Computed values

[LAK on r²SCAN geometries] amorphous InGaZnO4 (cooled at 270 K/ps), O atom (bonded to 3 In and 1 Zn at 2.04 to 2.23 Å), defect-free, quenched sample 6 (remark: such values missed their lab check; a learned potential made the glass): oxygen-17 quadrupolar coupling C_Q = -3.38 MHz